Calculated properties

compound	space group	functional	result
ReTcTi	P3̄m1, #164	PBEsol	mass density 12.70 g/cm^3; density of states at the Fermi level 0.31 per eV per atom
CrLi₂NiO₄	Cmmm, #65	r2SCAN+U	mass density 4.77 g/cm^3; decomposition energy (negative if stable) 109 meV/atom
Na2PdCl4	Cmmm	r2SCAN+rVV10	mass density 3.03 g/cm^3; decomposition energy (negative if stable) 114 meV/atom; cohesion energy 3.13 eV atom⁻¹
NaHSe (sodium hydroselenide)	R3m, #160	PBE	mass density 2.84 g/cm^3; decomposition energy (negative if stable) -25 meV/atom; cohesion energy 2.57 eV atom⁻¹